DFT results

Sc$_4$Co$_4$Ge$_7$ [I4/mmm, No. 139]; DFT (r2SCAN); DOS(E$_F$) 0.51 per eV per atom
EuCrPoO$_6$ [P-31c, No. 163]; DFT (r2SCAN); DOS(E$_F$) 0.29 per eV per atom
Sc3Zr2TiN6 [C2/m]; DFT (r2SCAN); DOS(E$_F$) 0.28 per eV per atom
ScMgPdAg [F-43m, No. 216]; DFT (r2SCAN); DOS(E$_F$) 0.61 per eV per atom
MgZr$_2$In$_2$ [P4/mbm, No. 127]; DFT (r2SCAN); DOS(E$_F$) 0.43 per eV per atom
Ti$_4$Ta$_2$Ga$_3$C$_3$ [C2/c, No. 15]; DFT (r2SCAN); DOS(E$_F$) 0.35 per eV per atom
CrMnRuGe [F-43m, No. 216]; DFT (r2SCAN); DOS(E$_F$) 0.47 per eV per atom
Ca2AgGe2Si [Fmmm]; DFT (r2SCAN); DOS(E$_F$) 0.15 per eV per atom
RuRh$_2$Pd$_2$ [P-3m1, No. 164]; DFT (r2SCAN); DOS(E$_F$) 1.06 per eV per atom
MnCo$_5$Zn$_6$ [Immm, No. 71]; DFT (r2SCAN); DOS(E$_F$) 0.41 per eV per atom
Y$_4$AuS$_2$ [Cmcm, No. 63]; DFT (r2SCAN); DOS(E$_F$) 0.44 per eV per atom
PrAgAs$_2$ [Pnma, No. 62]; DFT (r2SCAN); DOS(E$_F$) 0.12 per eV per atom
HfTi$_4$Nb$_2$ [R-3m, No. 166]; DFT (r2SCAN); DOS(E$_F$) 1.13 per eV per atom
Ni5GeSb [P4/mmm]; DFT (r2SCAN); DOS(E$_F$) 0.55 per eV per atom
Sr$_3$Mg$_2$Al$_9$ [Immm, No. 71]; DFT (r2SCAN); DOS(E$_F$) 0.37 per eV per atom
SrMg$_7$Zn$_5$ [Imm2, No. 44]; DFT (r2SCAN); DOS(E$_F$) 0.30 per eV per atom
Ca$_2$Rh$_4$InGe$_3$ [P-4m2, No. 115]; DFT (r2SCAN); DOS(E$_F$) 0.42 per eV per atom
Sr$_3$Pd$_{16}$O$_{32}$ [P-1, No. 2]; DFT (r2SCAN); DOS(E$_F$) 0.28 per eV per atom
CaCoC [P-1]; DFT (r2SCAN); DOS(E$_F$) 0.53 per eV per atom
Ba3Mg2P4 [C2/m]; r2SCAN+rVV10; DOS(E$_F$) 0.017 per eV per atom
MoCo8 [I4/mmm]; DFT (r2SCAN); DOS(E$_F$) 0.98 per eV per atom
Rh$_7$In [Fm-3m, No. 225]; DFT (r2SCAN); DOS(E$_F$) 0.92 per eV per atom
Ti$_6$PdZn [Pm-3, No. 200]; DFT (r2SCAN); DOS(E$_F$) 1.00 per eV per atom
La3Ni4P4 [Immm]; DFT (r2SCAN); DOS(E$_F$) 0.44 per eV per atom
Ti$_2$ZnAl$_3$ [Cmmm, No. 65]; DFT (r2SCAN); DOS(E$_F$) 0.48 per eV per atom
Co3Al [Cmcm]; DFT (r2SCAN); DOS(E$_F$) 0.68 per eV per atom
Y$_3$Pt$_4$In$_2$ [C2/m, No. 12]; DFT (r2SCAN); DOS(E$_F$) 0.53 per eV per atom
V4ZnGaC2 [P-6m2]; DFT (r2SCAN); DOS(E$_F$) 0.51 per eV per atom
Ca$_2$Ni$_3$PdAs$_4$ [P-4m2, No. 115]; DFT (r2SCAN); DOS(E$_F$) 0.52 per eV per atom
La$_4$Pd$_{12}$Ga [Im-3m, No. 229]; DFT (r2SCAN); DOS(E$_F$) 0.24 per eV per atom
La2Pt4Si3Sb [P-4m2]; DFT (r2SCAN); DOS(E$_F$) 0.52 per eV per atom
Ba3Ag2In4 [C2/m]; DFT (r2SCAN); DOS(E$_F$) 0.66 per eV per atom